Calculated properties

An O atom (neighbours Ga at 1.84 Å (which has 4 O), Zn at 1.96 Å (4 O), In at 2.04 Å (4 O); 2.08 Å from the defect) at an O vacancy (charge +1; the missing O was bonded to 2 In and 1 Ga; nearest metals In at 2.0 Å, In at 2.2 Å, Ga at 2.8 Å, Zn at 3.8 Å and Zn at 4.0 Å) in underdense amorphous InGaZnO4 of density 5.53 g/cm³ was studied in HSE06 on r²SCAN geometries (remark: not checked against measurements; a learned potential made the glass; this form is never the stable one in HSE06), where its ¹⁷O a_iso equals -45.6 MHz, its oxygen-17 principal hyperfine parameter A of smallest magnitude equals -36.8 MHz, its intermediate-magnitude principal value of the ¹⁷O hyperfine tensor equals -37.0 MHz and its principal value of A(¹⁷O) with the largest magnitude equals -63.1 MHz.